Calculated properties

Formula & Symmetry & Case & Method & Remark & Result \\
\hline
orthorhombic AuAg2In3 & Amm2 & +1% uniaxial strain along [100] & DFT (LDA) & - & density of states within about 0.2 eV of the Fermi level 0.293 states/eV per atom; energy relative to the unstrained cell 0.463 meV/atom; uniaxial stress, positive in tension 0.854 GPa \\
monoclinic SnSi3CGe3 & Pm & +1% biaxial strain in the (001) plane & GFN1-xTB (tight binding) & - & density of states within about 0.2 eV of the Fermi level 0.234 states/eV per atom; energy relative to the unstrained cell 0.988 meV/atom; mean in-plane stress, positive in tension 0.969 GPa \\
tetragonal Cs2AgF4 & - & - & DFT-PBEsol & doubtful: a missing or small moment may come from starting with too little spin, or none & density of states within about 0.2 eV of the Fermi level 0.476 states/eV per atom \\
L12 AuCu3 & - & - & MS2 & - & density of states within about 0.2 eV of the Fermi level 0.249 states/eV per atom; mean Fermi velocity 8.645 10⁵ m/s \\
rutile TaO2 & - & - & DFT (r2SCAN) & - & density of states within about 0.2 eV of the Fermi level 0.351 states/eV per atom \\
trigonal AuCuSn2 & P-3m1 & +3% uniaxial strain along [1-100] & optB88-vdW & - & density of states within about 0.2 eV of the Fermi level 0.320 states/eV per atom \\
orthorhombic GeSiCSn & Pmm2 & at 8 GPa & DFT-PBEsol & - & density of states within about 0.2 eV of the Fermi level 0.239 states/eV per atom; mean Fermi velocity 8.850 10⁵ m/s \\
hexagonal WVS2Te2 & P-6m2 & - & PBE+D3(BJ) & - & density of states within about 0.2 eV of the Fermi level 0.390 states/eV per atom; spin polarisation near the Fermi level -34.57 %; largest spin moment on one atom 0.672 μB \\
tetragonal Al2Sn & I4/mmm & on the lattice of Al2Pb & DFT (r2SCAN) & doubtful & density of states within about 0.2 eV of the Fermi level 0.440 states/eV per atom \\
cubic Fe4Co3Pd & Im-3m & on the lattice of Fe4Co3Ni & DFT (LDA) & - & density of states within about 0.2 eV of the Fermi level 1.204 states/eV per atom; spin polarisation near the Fermi level -74.97 %; largest spin moment on one atom 2.588 μB \\
cubic PtTl4 & Im-3m & - & revTPSS & doubtful & density of states within about 0.2 eV of the Fermi level 0.646 states/eV per atom \\
orthorhombic TiPdSi2 & Pmc21 & -1.2% uniaxial strain along [001] & DFT-PBE & - & density of states within about 0.2 eV of the Fermi level 0.434 states/eV per atom; energy relative to the unstrained cell 0.551 meV/atom; uniaxial stress, positive in tension -0.987 GPa \\
trigonal SrAl2Si2 & P-3m1 & at 2 GPa & TPSS & - & density of states within about 0.2 eV of the Fermi level 0.136 states/eV per atom \\
antiperovskite Co3SnC & - & +2.4% biaxial strain in the (001) plane, other dimensions held & DFT-PBEsol & - & density of states within about 0.2 eV of the Fermi level 0.795 states/eV per atom; spin polarisation near the Fermi level -24.50 %; largest spin moment on one atom 0.675 μB \\
HfSeTe & - & 2D sheet, on the lattice of VSeTe & MS2 & - & density of states within about 0.2 eV of the Fermi level 0.822 states/eV per atom \\
trigonal In3NPAs & P3m1 & - & DFT (LDA) & - & density of states within about 0.2 eV of the Fermi level 0.117 states/eV per atom; shear modulus (Hill average) 28.64 GPa; Young's modulus (Hill average) 76.39 GPa; elastic constant C11 114.2 GPa; elastic constant C12 54.67 GPa; elastic constant C13 51.09 GPa \\